Simulation summary

We ran optB88-vdW//rev-vdW-DF2 on BH adsorbed on the W(110) surface (remark: the same calculation in rev-vdW-DF2 missed its lab check) and found that its formation energy (reference species: BH₃(g), H₂(g)) is -1.80 eV.

We ran rev-vdW-DF2 on CH3CH(CH3)NC(CH2)NCH(CH3)CH3 adsorbed on Si-terminated NiSi2(111) (remark: this method missed its lab check) and found that its formation energy w.r.t. CH₄(g) + NH₃(g) + H₂(g) is 5.71 eV.

When CCHCHC adsorbed on an aluminum-terminated γ-TiAl(110) slab is calculated with r2SCAN+rVV10//rev-vdW-DF2 (remark: the same calculation in rev-vdW-DF2 missed its lab check; the slab's lower magnetic state isn't used), the formation energy (reference species: CH₄(g), H₂(g)) is 4.58 eV.

When NH adsorbed on the Si-terminated CoSi₂(111) surface precovered with 16.1 Si atoms/nm² (1.12 nm² cell) is calculated with optB88-vdW//rev-vdW-DF2 (remark: the same calculation in rev-vdW-DF2 missed its lab check on clean surfaces), the formation energy (reference species: NH₃(g), H₂(g)) is 0.50 eV and the weakening of adsorption relative to the clean surface (positive if weaker) is 0.29 eV.

When Cl_O in amorphous In-Ga-Zn-O (In:Ga:Zn = 2:2:1) (at an O site originally bonded to Ga at 1.86 Å, In at 2.09 Å, In at 2.23 Å, Fermi level at the conduction band minimum, against ½Cl2 and ½O2) is calculated with r2SCAN meta-GGA (remark: a learned potential made the glass; not checked against measurements; one site in one model), the formation energy in charge state +1 is 0.75 eV.

We ran HSE06 (relaxed in HSE06) on low-density amorphous InGaZnO₄ (5.53 g/cm³) with one O atom replaced by N (at an O site originally bonded to Ga at 1.88 Å, Zn at 1.96 Å, Zn at 2.03 Å, Zn at 2.12 Å, Fermi level at the conduction band minimum, against ½N2 and ½O2) (remark: a learned potential made the glass; not checked against measurements, and a related check on crystals missed; one site in one model; includes a lasting rearrangement of the glass) and found that its formation energy in charge state +1 is 4.94 eV and its formation energy in charge state 0 is 4.61 eV.

We ran RPBE//rev-vdW-DF2 on atomic O adsorbed on Ni-terminated δ-Ni2Si(100) (axes b < a < c) (remark: the same calculation in rev-vdW-DF2 missed its lab check) and found that its formation energy (reference species: H₂O(g), H₂(g)) is 0.05 eV.

When a peroxide center from intrinsic hole trapping (q = +2) in amorphous indium-gallium-zinc oxide with a metal atom ratio of 1:1:4 (on atoms within a few Å of an O site at the top of the valence band, originally bonded to Zn at 1.86 Å, Zn at 1.89 Å, In at 1.97 Å, Fermi level at the conduction band minimum, against the perfect film) is calculated with HSE06 hybrid DFT (remark: a learned potential made the glass; not checked against measurements, and a related check on crystals missed; one site in one model), the formation energy in charge state +2 is 4.06 eV.

When N on O's site in amorphous In-Zn oxide (In:Zn = 2:1) (at an O site originally bonded to In at 2.13 Å, In at 2.17 Å, In at 2.18 Å, In at 2.24 Å, Fermi level at the conduction band minimum, against ½N2 and ½O2) is calculated with r2SCAN meta-GGA (remark: a learned potential made the glass; not checked against measurements, and a related check on crystals missed; one site in one model), the formation energy in charge state +1 is 4.69 eV.

We ran rev-vdW-DF2 on CHOH adsorbed on Mo(110) precovered with 5.3 Br per nm² (1.12 nm² cell) (remark: this method missed its lab check on clean surfaces; the layer rearranges into a higher form than its reference, and a lower one may exist; an adsorbed state may be short-lived) and found that its formation energy w.r.t. CH₄(g) + H₂O(g) + H₂(g) is 1.53 eV and its weakening of adsorption relative to the clean surface (positive if weaker) is 0.56 eV.

We ran r2SCAN+rVV10//rev-vdW-DF2 on Ni(CH2CHCH2)Cp adsorbed on Al/Ni-terminated NiAl(110) precovered with 12.8 Al per nm² (0.94 nm² cell) (remark: the same calculation in rev-vdW-DF2 missed its lab check on clean surfaces) and found that its formation energy (against Ni(CH2CHCH2)Cp(g)) is -0.78 eV.

We ran HISS on interstitial fluorine in amorphous indium gallium oxide (In:Ga = 2:1) (at a site where it rests at charge -1 as a fluoride ion, with F bonded to Ga at 1.87 Å, In at 2.24 Å, Fermi level at the conduction band minimum, against ½F2) (remark: a learned potential made the glass; not checked against measurements; one site in one model) and found that its formation energy in charge state -1 is -3.48 eV.